r2SCAN+rVV10 predicts that the Ta(111)/wz-Al0.86Sc0.14N(0001)/Ta(111) heterostructure under short-circuit conditions (8 cation planes thick, ordered alloy with zigzag chains of the rarer cation, bcc Ta strained to fit the film, abrupt single-domain model, at the interface that the polarization points away from) (remark: not checked against measurements; an electrode reconstructed) has an interfacial separation (outermost film cations to first electrode plane) of 2.47 Å, an interface-plane rumpling on the electrode side of 0.06 Å, a net charge of the nearer electrode half by Bader partitioning, normalised to interface area of 3.70 e/nm², a mean N Bader charge (outermost N sites of the film) of -2.15 e and a maximum height of the film's N atoms above its outermost cation plane of 0.82 Å.
r2SCAN+rVV10 predicts that the TiN/o-Hf0.5Zr0.5O2/TiN stack in short circuit ((001)-oriented Pca2_1 film, Ti-terminated (111) electrodes) (8 cation planes thick, ordered alloy, rock-salt TiN strained to fit the film, single domain, polarization counted from cubic fluorite, with Al in place of all the outermost cations and 1/2 O removed for each outermost cation at its top interface, polarized toward the top interface, at the interface that the polarization points toward) (remark: not checked against measurements; an interface reacted) has an interfacial separation (outermost film cations to first electrode plane) of 2.43 Å, an interface-plane rumpling on the electrode side of 0.18 Å, a net charge of the nearer electrode half by Bader partitioning, normalised to interface area of 5.64 e/nm², a mean O Bader charge (outermost O sites of the film) of -1.45 e and a maximum height of the film's O atoms above its outermost cation plane of 1.31 Å.
r2SCAN+rVV10 predicts that a shorted capacitor of polar (Pca21) HfO2 (001) between Mo(110) electrodes (8 cation planes thick, bcc Mo strained to fit the film, abrupt single-domain model, polarization counted from cubic fluorite, with 1/2 O removed and 1/2 N added for each outermost cation at its top interface, polarized away from the top interface, at the interface that the polarization points toward) (remark: not checked against measurements) has an interfacial separation (outermost film cations to first electrode plane) of 2.58 Å, an interface-plane rumpling on the electrode side of 0.39 Å, a net charge of the nearer electrode half by Bader partitioning, normalised to interface area of -0.26 e/nm², a mean O Bader charge (outermost O sites of the film) of -1.25 e and a maximum height of the film's O atoms above its outermost cation plane of 0.86 Å.
r2SCAN+rVV10 gives a polar o-phase (Pca21) Hf0.5Zr0.5O2 (111) layer between two grounded Pt (111) contacts (6 cation planes thick, ordered alloy, fcc Pt strained to fit the film, abrupt single-domain model, polarization counted from cubic fluorite, with Si in place of all the outermost cations at its top interface, polarized away from the top interface, at the interface that the polarization points away from) (remark: not checked against measurements; an electrode reconstructed; the film became distorted at an interface; the film reconstructed here) an interfacial separation (outermost film cations to first electrode plane) of 3.20 Å, an interface-plane rumpling on the electrode side of 0.11 Å, a net charge of the nearer electrode half by Bader partitioning, normalised to interface area of 0.19 e/nm², a mean O Bader charge (outermost O sites of the film) of -1.51 e and a maximum height of the film's O atoms above its outermost cation plane of 1.23 Å.
r2SCAN+rVV10 gives the Pt(111)/wz-Al0.67Sc0.33N(0001)/Pt(111) heterostructure under short-circuit conditions (8 cation planes thick, ordered alloy with zigzag chains of the rarer cation, fcc Pt strained to fit the film, abrupt single-domain model, with Ru in place of the metal of the electrode's first plane at its top interface, polarized away from the top interface, at the interface that the polarization points away from) (remark: not checked against measurements; an electrode reconstructed) an interfacial separation (outermost film cations to first electrode plane) of 2.51 Å, an interface-plane rumpling on the electrode side of 0.31 Å, a net charge of the nearer electrode half by Bader partitioning, normalised to interface area of 2.12 e/nm², a mean N Bader charge (outermost N sites of the film) of -1.90 e and a maximum height of the film's N atoms above its outermost cation plane of 0.76 Å.
r2SCAN+rVV10 gives a shorted capacitor of tetragonal (P4mm) PbZr0.5Ti0.5O3 (001) between Ni(001) electrodes (17 cation planes thick, ending in PbO, ordered alloy, fcc Ni strained to fit the film, single domain, at the interface that the polarization points toward) (remark: not checked against measurements; an interface reacted) an interfacial separation (outermost film cations to first electrode plane) of 2.21 Å, an interface-plane rumpling on the electrode side of 0.48 Å, a net charge of the nearer electrode half by Bader partitioning, normalised to interface area of -0.54 e/nm², a mean magnetic moment in the electrode's first plane of 0.64 μB, a mean O Bader charge (outermost O sites of the film) of -1.20 e and a maximum height of the film's O atoms above its outermost cation plane of -0.21 Å.
r2SCAN+rVV10 predicts that a shorted capacitor of polar (Pca21) Hf0.5Zr0.5O2 (001) on Ti-ended TiN(111) and under Mo(110) (8 cation planes thick, ordered alloy, rock-salt TiN and bcc Mo strained to fit the film, abrupt single-domain model, polarization counted from cubic fluorite, polarized away from the top interface, at the interface that the polarization points away from) (remark: not checked against measurements; the film became distorted at an interface) has an interfacial separation (outermost film cations to first electrode plane) of 2.75 Å, an interface-plane rumpling on the electrode side of 0.29 Å, a net charge of the nearer electrode half by Bader partitioning, normalised to interface area of 2.87 e/nm², a mean O Bader charge (outermost O sites of the film) of -1.25 e and a maximum height of the film's O atoms above its outermost cation plane of 1.45 Å.
r2SCAN+rVV10 gives a shorted capacitor of polar (Pca21) Hf0.5Zr0.5O2 (001) between Mo(110) electrodes (8 cation planes thick, ordered alloy, bcc Mo strained to fit the film, single domain, polarization counted from cubic fluorite, with Ge in place of all the outermost cations at its top interface, polarized toward the top interface, at the interface that the polarization points toward) (remark: not checked against measurements; an interface reacted) an interfacial separation (outermost film cations to first electrode plane) of 2.40 Å, an interface-plane rumpling on the electrode side of 0.31 Å, a net charge of the nearer electrode half by Bader partitioning, normalised to interface area of 5.29 e/nm², a mean O Bader charge (outermost O sites of the film) of -1.14 e and a maximum height of the film's O atoms above its outermost cation plane of 1.16 Å.
r2SCAN+rVV10 gives a shorted capacitor of tetragonal (P4mm) BaTiO3 (001) between Pt(001) electrodes (17 cation planes thick, ending in TiO2, fcc Pt strained to fit the film, abrupt single-domain model, with Nb in place of all the outermost cations at its top interface, polarized toward the top interface, reached by spontaneous reversal from the opposite polarity, at the interface that the polarization points away from) (remark: not checked against measurements) an interfacial separation (outermost film cations to first electrode plane) of 2.17 Å, an interface-plane rumpling on the electrode side of 0.02 Å, a net charge of the nearer electrode half by Bader partitioning, normalised to interface area of 0.47 e/nm², a mean O Bader charge (outermost O sites of the film) of -1.14 e and a maximum height of the film's O atoms above its outermost cation plane of 0.06 Å.
r2SCAN+rVV10 predicts that a shorted capacitor of polar (Pca21) HfO2 (111) between V(111) electrodes (6 cation planes thick, bcc V strained to fit the film, abrupt single-domain model, polarization counted from cubic fluorite, at the interface that the polarization points away from) (remark: not checked against measurements; an electrode reconstructed) has an interfacial separation (outermost film cations to first electrode plane) of 2.38 Å, an interface-plane rumpling on the electrode side of 0.30 Å, a net charge of the nearer electrode half by Bader partitioning, normalised to interface area of 3.15 e/nm², a mean O Bader charge (outermost O sites of the film) of -1.35 e and a maximum height of the film's O atoms above its outermost cation plane of 1.28 Å.
r2SCAN+rVV10 predicts that a shorted capacitor of monoclinic (P21/c) Hf0.5Zr0.5O2 (001) between Rh(110) electrodes (8 cation planes thick, ordered alloy, clamped to the polar phase's lattice, twofold axis a along the polar phase's long axis, fcc Rh strained to fit the film, abrupt single-domain model, at the narrower of its two interfaces) (remark: not checked against measurements) has an interfacial separation (outermost film cations to first electrode plane) of 2.60 Å, an interface-plane rumpling on the electrode side of 0.22 Å, a net charge of the nearer electrode half by Bader partitioning, normalised to interface area of 0.03 e/nm², a mean O Bader charge (outermost O sites of the film) of -1.20 e and a maximum height of the film's O atoms above its outermost cation plane of 1.16 Å.
r2SCAN+rVV10 predicts that a shorted capacitor of wurtzite Zn0.67Mg0.33O (0001) between Zr(0001) electrodes (8 cation planes thick, ordered alloy with zigzag chains of the rarer cation, hcp Zr strained to fit the film, single domain, at the interface that the polarization points away from) (remark: not checked against measurements; an interface reacted) has an interfacial separation (outermost film cations to first electrode plane) of 2.29 Å, an interface-plane rumpling on the electrode side of 0.02 Å, a net charge of the nearer electrode half by Bader partitioning, normalised to interface area of 16.34 e/nm², a mean O Bader charge (outermost O sites of the film) of -1.49 e and a maximum height of the film's O atoms above its outermost cation plane of 3.60 Å.
r2SCAN+rVV10 gives a zero-bias junction of w-Al0.86Sc0.14N(0001) with Nb-terminated NbN(111) on both sides (monodomain film with 8 cation planes and abrupt contacts, minority cation ordered in zigzag chains, mismatch taken up by straining the rocksalt NbN, contact at the tail end of P) (remark: not checked against measurements) an interfacial separation (outermost film cations to first electrode plane) of 2.57 Å, an interface-plane rumpling on the electrode side of 0.34 Å, a net charge of the nearer electrode half by Bader partitioning, normalised to interface area of 5.06 e/nm², a mean N Bader charge (outermost N sites of the film) of -2.19 e and a maximum height of the film's N atoms above its outermost cation plane of 0.77 Å.
r2SCAN+rVV10 predicts that a shorted capacitor of wurtzite AlN (0001) between Pt(111) electrodes (8 cation planes thick, fcc Pt strained to fit the film, single domain, with 1/3 F added for each outermost cation at its top interface, polarized toward the top interface, at the interface that the polarization points away from) (remark: not checked against measurements; an electrode reconstructed) has an interfacial separation (outermost film cations to first electrode plane) of 2.64 Å, an interface-plane rumpling on the electrode side of 0.35 Å, a net charge of the nearer electrode half by Bader partitioning, normalised to interface area of 1.23 e/nm², a mean N Bader charge (outermost N sites of the film) of -1.95 e and a maximum height of the film's N atoms above its outermost cation plane of 0.52 Å.
r2SCAN+rVV10 gives the short-circuited Ru/wz-AlN/Ru heterostructure with all layers (0001)-oriented (8 cation planes thick, hcp Ru strained to fit the film, abrupt single-domain model, with 1/3 H added for each outermost cation at its top interface, polarized away from the top interface, at the interface that the polarization points toward) (remark: not checked against measurements) an interfacial separation (outermost film cations to first electrode plane) of 2.49 Å, an interface-plane rumpling on the electrode side of 0.04 Å, a net charge of the nearer electrode half by Bader partitioning, normalised to interface area of -5.56 e/nm², a mean N Bader charge (outermost N sites of the film) of -2.38 e and a maximum height of the film's N atoms above its outermost cation plane of -0.62 Å.
r2SCAN+rVV10 predicts that the W/o-Hf0.5Zr0.5O2/W stack in short circuit ((001)-oriented Pca2_1 film, (110)-oriented metal) (8 cation planes thick, ordered alloy, bcc W strained to fit the film, abrupt single-domain model, polarization counted from cubic fluorite, with V in place of all the outermost cations and 1/2 O added for each outermost cation at its top interface, polarized away from the top interface, at the interface that the polarization points away from) (remark: not checked against measurements; the film reconstructed here) has an interfacial separation (outermost film cations to first electrode plane) of 2.70 Å, an interface-plane rumpling on the electrode side of 0.27 Å, a net charge of the nearer electrode half by Bader partitioning, normalised to interface area of 7.66 e/nm², a mean O Bader charge (outermost O sites of the film) of -1.13 e and a maximum height of the film's O atoms above its outermost cation plane of 1.49 Å.
r2SCAN+rVV10 gives the Ru/o-ZrO2/Ru stack in short circuit ((111)-oriented Pca2_1 film, (0001)-oriented metal) (6 cation planes thick, hcp Ru strained to fit the film, abrupt single-domain model, polarization counted from cubic fluorite, with 1/2 O added and 1/2 H added for each outermost cation at its top interface, polarized toward the top interface, at the interface that the polarization points away from) (remark: not checked against measurements) an interfacial separation (outermost film cations to first electrode plane) of 2.90 Å, an interface-plane rumpling on the electrode side of 0.15 Å, a net charge of the nearer electrode half by Bader partitioning, normalised to interface area of 1.53 e/nm², a mean O Bader charge (outermost O sites of the film) of -1.24 e and a maximum height of the film's O atoms above its outermost cation plane of 1.00 Å.